Simulation summary

Within r2SCAN+rVV10 + harmonic transition-state theory on rescaled r2SCAN geometries and vibrations, migration of the B interstitial in ZrC (Fm$\bar{3}$m) (remark: not checked against measurements; most of the impurity would be trapped at vacancies, so a measured diffusivity would be lower) is found to have a log10 diffusivity (m²/s, T = 100 °C) of -12.6, a log10 diffusivity (m²/s, T = 400 °C) of -10.1, a log10 diffusivity (m²/s, T = 800 °C) of -8.9, an Arrhenius activation energy E$_a$ of diffusion at 400 °C of 0.42 eV and a log10 of the diffusion pre-exponential factor D$_0$ (m²/s) at 400 °C of -6.9.
Within r2SCAN+rVV10 + harmonic transition-state theory on rescaled r2SCAN geometries and vibrations, migration of the F interstitial in Ti$_5$Si$_3$ (P6$_3$/mcm) (∥ [001], fastest axis) (remark: not checked against measurements) is found to have a log10 diffusivity (m²/s, T = 100 °C) of -32.7, a log10 diffusivity (m²/s, T = 400 °C) of -21.1, a log10 diffusivity (m²/s, T = 800 °C) of -15.7, an Arrhenius activation energy E$_a$ of diffusion at 400 °C of 1.93 eV and a log10 of the diffusion pre-exponential factor D$_0$ (m²/s) at 400 °C of -6.7.